Calculated properties

* LaFeGa₅ intermetallic (P4/mmm): MACE-MPA-0 (machine-learned potential) (remark: not the ground state) E_f -0.4 eV per atom
* GaAl₂As₂Sb (P3m1): GGA-PBEsol E_f -0.3 eV per atom
* Ca₄Au₄AsP₃ (Fmm2): PET-OMAD-S (machine-learned potential) E_f -0.9 eV per atom
* K₂Mg₂AsP (P2₁/m), 2 + 2 superlattice: PET-OMAD-S (machine-learned potential) E_f -0.7 eV per atom
* Cs2SrMnBr6 (Fm-3m): r2SCAN+rVV10 E_f -2.1 eV per atom
* Nb2Mo3N5 (P-6m2): r²SCAN E_f -0.8 eV per atom
* PbSi3Ge4 (R3m): LAK (remark: doubtful: it includes the strain energy of another functional's geometry) E_f 0.2 eV per atom
* Pb₂GeSiTe₈ (C2/m): SCAN+rVV10 (remark: doubtful: it includes the strain energy of another functional's geometry) E_f 0.1 eV per atom